Calculated properties

- MgVRh2 (space group P4/mmm): r²SCAN (remark: metallic, and in good metals electrons carry most of the heat) bulk over shear modulus 2.30, longitudinal sound speed 5.65 km/s, transverse sound speed 2.97 km/s, mean sound speed 3.32 km/s, Debye temperature 409 K, minimum lattice thermal conductivity 1.1 W/(m K)
- Y3In2Ga2 (space group C2/m): r²SCAN resistivity times mean free path along worst axis 26.9 ×10⁻¹⁶ Ω m², spin polarisation of current 11 %
- LiMn2I6 (space group P-31m): HSE06 sizes of the largest moments within atomic spheres (Mn) 4.52 μB
- Cr2Ni5Rh5 (space group C2/m): r²SCAN resistivity times mean free path along worst axis 11.2 ×10⁻¹⁶ Ω m², spin polarisation of current 0.0 %
- Sr3Ag2Au3 (space group Cmcm): r²SCAN electrons per atom (filled shells, Ag 4d) 9.9, band centre from the Fermi level (filled shells, Ag 4d) -4.94 eV, electrons per atom (filled shells, Au 5d) 9.9, band centre from the Fermi level (filled shells, Au 5d) -4.52 eV
- CuAg2Au (space group I4/mmm): r²SCAN mean Bader charge (Cu) 0.27 e, mean Bader charge (Ag) 0.09 e, mean Bader charge (Au) -0.45 e
- NpTi2O6 (space group C2/m): r2SCAN shifted to the HSE06 gap refractive index at 589 nm (at 10° from c) 2.21, refractive index at 589 nm (at 38° from b) 2.23, refractive index at 589 nm (at 52° from a) 2.23
- TlIrO3 (space group R-3): r2SCAN+rVV10 plasma frequency 0.76 eV, rms Fermi velocity 1.25 ×10⁵ m/s, resistivity times mean free path 129 ×10⁻¹⁶ Ω m², lowest plasma frequency 0.32 eV, highest plasma frequency 0.90 eV, resistivity times mean free path along best axis 97.2 ×10⁻¹⁶ Ω m²
- C14H16O (space group P-1): r2SCAN+rVV10 shifted to the HSE06 gap onset of direct absorption at 1 per μm 4.72 eV, calculated onset above band gap 0.36 eV, onset of direct absorption at 10 per μm 4.87 eV, direct absorption at 589 nm 0.00 per μm, efficiency of an ideal solar cell 0.5 μm thick by direct absorption 0.0 %
- V5W4Mn (space group P4/mmm): r²SCAN interband ε2 (3 eV) 21, interband ε2 (5 eV) 19
- Ni7Zn6Ge2 (space group Fd-3m): r²SCAN mean Bader basin volume (Ni) 12.0 Å³, mean Bader basin volume (Zn) 11.3 Å³, mean Bader basin volume (Ge) 15.9 Å³
- TiNbCo4 (space group F-43m): r²SCAN energy of formation -0.12 eV per atom
- BaMn8O16 (space group P2/c): r2SCAN+U energy of formation -2.06 eV per atom
- CuHg2InS4 (space group Pmn21): r²SCAN bulk modulus 64 GPa
- Ag2MgGeSe4 (space group I-4): r2SCAN+rVV10 electron density of states mass 0.14 m_e, effective density of conduction states at 300 K 1.3e+18 per cm³, distance to the next conduction band 1.58 eV, hole mass 0.93 m_e, hole density of states mass 1.2 m_e, effective density of valence states at 300 K 3.3e+19 per cm³
- Al3Te3I (space group Pnma): r2SCAN+rVV10 hole mass (along b) 1.9 m_e, hole mass (along c) 7.6 m_e, hole mass (along a) 8.9 m_e
- Rh3IrPt2 (space group P4/mmm): r²SCAN mean Bader charge (Rh) 0.16 e, mean Bader charge (Ir) -0.05 e, mean Bader charge (Pt) -0.22 e
- NdPO4 (space group P21/c): r2SCAN shifted to the HSE06 gap refractive index at 589 nm (along b) 1.78, refractive index at 589 nm (nearly perpendicular to the ab plane) 1.79, refractive index at 589 nm (at 4° from a) 1.83 [measured: refractive index 1.795 (monazite, at 589 nm, middle principal value, natural mineral)]
- NaCd6F12 (space group R-3): r²SCAN volume 14.4 Å³ per atom
- KPd2F5 (space group Pnma): r²SCAN energy of formation -1.85 eV per atom
- Ca2Ir2GeSi (space group P4mm): r²SCAN field gradient Vzz (Ge) -2.29 ×10²¹ V/m², field gradient's asymmetry (Ge) 0.00, quadrupole coupling size (Ge) 10.9 MHz, highest NQR line (Ge) 1.81 MHz, field gradient Vzz (Si) -0.28 ×10²¹ V/m², field gradient's asymmetry (Si) 0.00
- C12H8CuN6O7 (space group C2/c): HSE06 calculated least direct gap 3.86 eV
- Ca4Zn3Ga (space group R-3m): r²SCAN unscreened plasma energy of free electrons 5.70 eV, lowest plasmon 11.87 eV, plasmonic quality −ε1/ε2 at 633 nm 0.47, sunlight absorbed by an opaque piece 32 %, daylight through a 10 nm film 36 %, width of hyperbolic range 0.00 eV
- K3Li2GaF9 (space group P-3m1): r²SCAN magnetisation 0.063 T, spin polarisation at Fermi level -100 %